{"compound": "h-BN", "space_group": "P63/mmc", "system": "C on N's site next to C on N's site, at the measured lattice, charge -1, spin 1/2, about C2v symmetry, nucleus: B with 1 N at 1.47 Å and 2 C at 1.48 Å, 1.48 Å from the atom with the most spin", "method": "HSE06", "remark": "in a test radical the isotropic part was over 25% off the all-electron value", "isotropic ¹¹B hyperfine coupling constant [MHz]": -22.3, "dipolar hyperfine coupling T of ¹¹B (A∥ = a_iso + 2T) [MHz]": -3.62}